First-principles data

[DFT-PBEsol] Hf5AlRh4 [P4/mmm], at 4.5 GPa: electronic density of states near the Fermi level (within about 0.2 eV) = 0.775 states/eV per atom
[LDA+U] KUF6 [R-3] (remark: doubtful): arithmetic mean of the Voigt and Reuss shear moduli = 12.49 GPa, modulus of elasticity (Hill average) = 32.33 GPa, elastic tensor component C11 = 60.44 GPa, elastic tensor component C12 = 20.93 GPa, elastic tensor component C13 = 5.49 GPa, elastic tensor component C33 = 53.26 GPa